Computed values

Ca₂InO₆Ta in No. 12 / r²SCAN / elastic constant (C11) 282 GPa / elastic constant (C12) 90.5 GPa / elastic constant (C13) 127 GPa / elastic constant (C22) 276 GPa / elastic constant (C23) 121 GPa / elastic constant (C33) 287 GPa
As₅FLa₆ in No. 12 / r2SCAN+rVV10 / elastic constant (C46) 14.3 GPa
C₅H₁₁Cl₂O₃V in No. 2 / r2SCAN+rVV10 / elastic constant (C24) 0.1 GPa / elastic constant (C25) 1.5 GPa / elastic constant (C26) 0.7 GPa / elastic constant (C34) -1.3 GPa / elastic constant (C35) -3.0 GPa / elastic constant (C36) 0.6 GPa
PtSc₂Se in No. 63 / r²SCAN / elastic constant (C44) 52.4 GPa / elastic constant (C55) 71.4 GPa / elastic constant (C66) 28.2 GPa